Simulation summary

[PET-MAD-S 1.6 (machine-learned potential)] LiMgPtP (F-43m): wavenumber of the lowest-lying optical phonon at the Brillouin zone centre (negative if imaginary) = 48.19 cm-1
[HSE06 hybrid DFT] CdPtNiPb (F-43m, no. 216): wavenumber of the lowest-lying optical phonon at the Brillouin zone centre (negative if imaginary) = 66.34 cm-1
[SOGGA] B20 RuGe (P213): wavenumber of the lowest-lying optical phonon at the Brillouin zone centre (negative if imaginary) = 121.7 cm-1
[r2SCAN meta-GGA] WO3 (P21/c, no. 14), strained +3.6% in shear between [001] and [010]: wavenumber of the lowest-lying optical phonon at the Brillouin zone centre (negative if imaginary) = 52.24 cm-1
[SevenNet-0 (machine-learned potential)] Mg3HgS2Se2 (R3m, no. 160): wavenumber of the lowest-lying optical phonon at the Brillouin zone centre (negative if imaginary) = 30.61 cm-1
[DFT (PBEsol)] orthorhombic ZnGeN2: wavenumber of the lowest-lying optical phonon at the Brillouin zone centre (negative if imaginary) = 126.4 cm-1, orientationally averaged electronic relative permittivity εr,∞ = 6.061, mean long-wavelength refractive index = 2.462 [lab value: ZnGeN2 (Pna21): refractive index = 2.34 (film, at 632.8 nm, in the basal plane, TM guided mode, assumed to be n_y)]
[DFT (PBEsol)] Ca2Rh3Ni (R-3m), +2% uniaxial strain along [1-100], other dimensions held: wavenumber of the lowest-lying optical phonon at the Brillouin zone centre (negative if imaginary) = 101.3 cm-1
[r2SCAN meta-GGA] Cs4Cu4Te3Se (Cm, no. 8), -3% uniaxial strain parallel to [100]: wavenumber of the lowest-lying optical phonon at the Brillouin zone centre (negative if imaginary) = 15.35 cm-1, orientationally averaged electronic relative permittivity εr,∞ = 4.234, mean long-wavelength refractive index = 2.058
[SevenNet-l3i5 (machine-learned potential)] LiNa2CuO2 (I4/mmm): wavenumber of the lowest-lying optical phonon at the Brillouin zone centre (negative if imaginary) = 140.9 cm-1
[r2SCAN meta-GGA] RbAu3Si (R3m, no. 160), (11-20) plane strained biaxially by +1%: wavenumber of the lowest-lying optical phonon at the Brillouin zone centre (negative if imaginary) = 47.08 cm-1
[r2SCAN meta-GGA] SrPb4 (I4/mmm, no. 139): wavenumber of the lowest-lying optical phonon at the Brillouin zone centre (negative if imaginary) = 31.19 cm-1
[DFT (PBEsol)] AgAl4 (R-3m, no. 166): wavenumber of the lowest-lying optical phonon at the Brillouin zone centre (negative if imaginary) = 73.79 cm-1